{"formula": "Mg2SSe", "sg": "R-3m", "xc": "MACE-MPA-0 (machine-learned potential)", "volume [Å³ per atom]": 19.2}
{"formula": "trigonal BaBeSbH", "sg": "#156", "xc": "PET-OMat-S (machine-learned potential)", "shear modulus (Hill average) [GPa]": 34.41, "Young's modulus (Hill average) [GPa]": 82.24, "elastic constant C11 [GPa]": 98.61, "elastic constant C12 [GPa]": 21.79, "elastic constant C13 [GPa]": 22.80, "elastic constant C33 [GPa]": 75.01}
{"formula": "orthorhombic Ba2MgSe3", "sg": "#71", "xc": "DFT-r2SCAN", "onset of strong absorption (10 per μm) [eV]": 3.071, "reflectance at 589 nm [%]": 19.20, "refractive index at 589 nm": 2.560, "extinction coefficient at 589 nm": 0.000, "refractive index at 193 nm": 2.123, "extinction coefficient at 193 nm": 1.907}
{"formula": "W2Ta", "sg": "Cmcm", "xc": "DFT-HSE06", "calculated band gap [eV]": 0.00}
{"formula": "tetragonal MgIn3", "sg": "#139", "case": "on the lattice of TiIn3", "xc": "PET-OMAD-S (machine-learned potential)", "remark": "without LO-TO splitting", "highest zone-center phonon [cm⁻¹]": 233}
{"formula": "tetragonal LaZrAs", "sg": "#129", "xc": "optB88-vdW", "calculated band gap [eV]": 0.00}
{"formula": "tetragonal Hf3NbN4", "sg": "#139", "xc": "PET-OMAD-S (machine-learned potential)", "volume [Å³ per atom]": 11.2}
{"formula": "Pd2Cu2InSn", "sg": "I4mm", "xc": "vdW-DF3-opt2", "remark": "doubtful: it includes the strain energy of another functional's geometry", "formation energy [eV per atom]": -0.24}
{"formula": "tetragonal RbSr2Ca3", "sg": "#123", "xc": "PET-MAD-S 1.6 (machine-learned potential)", "remark": "without LO-TO splitting", "highest zone-center phonon [cm⁻¹]": 135}
{"formula": "rhombohedral Zn5S2Te3", "sg": "#160", "xc": "DFT-PBEsol", "electron effective mass [electron masses]": 0.10}
{"formula": "monoclinic CaBeSe2", "sg": "#8", "xc": "mBEEF", "remark": "doubtful: it includes the strain energy of another functional's geometry", "formation energy [eV per atom]": -1.35}
{"formula": "tetragonal Ca2PdH4", "sg": "#139", "xc": "DFT-r2SCAN", "formation energy [eV per atom]": -0.64}
{"formula": "trigonal Ba3FeNb2O9", "sg": "#164", "xc": "DFT-PBEsol", "bulk modulus [GPa]": 156}
{"formula": "trigonal Ga3Al2BN6", "sg": "#156", "xc": "DFT-HSE06", "volume [Å³ per atom]": 10.1}
{"formula": "monoclinic Na2TlInBr4", "sg": "#10", "case": "-1.5% uniaxial strain along [100]", "xc": "N12-SX", "calculated smallest direct gap [eV]": 3.557}
{"formula": "tetragonal CdIn2SiAs4", "sg": "#121", "xc": "SG4", "formation energy [eV per atom]": -0.10}
{"formula": "cubic CsRbV2N4", "sg": "#216", "case": "-1% uniaxial strain along [110]", "xc": "DFT-PBEsol", "volume [Å³ per atom]": 17.5}
{"formula": "orthorhombic La2CoAg3Si4", "sg": "#21", "xc": "SevenNet-0 (machine-learned potential)", "remark": "not the ground state", "bulk modulus [GPa]": 97}
{"formula": "orthorhombic MgCd3STe3", "sg": "#38", "xc": "DFT-HSE06", "volume [Å³ per atom]": 32.3}
{"formula": "trigonal Zn2Hg4Se5Te", "sg": "#156", "xc": "DFT-PBEsol", "lowest optical phonon at the zone centre (negative if imaginary) [cm⁻¹]": 16.95}
{"formula": "trigonal LaRhBiO6", "sg": "#149", "xc": "DFT-HSE06", "remark": "doubtful", "calculated band gap [eV]": 0.44}
{"formula": "rhombohedral CdHgMg5S7", "sg": "#160", "xc": "DFT-PBEsol", "volume [Å³ per atom]": 23.3}
{"formula": "cubic AgCoP", "sg": "#216", "xc": "DFT-PBEsol", "magnetic moment [μB per atom]": 0.06}
{"formula": "tetragonal CaFeRuGe2", "sg": "#119", "xc": "r2SCAN+rVV10", "density of states within about 0.2 eV of the Fermi level [states/eV per atom]": 0.368, "spin polarisation near the Fermi level [%]": -4.07, "largest spin moment on one atom [μB]": 2.643}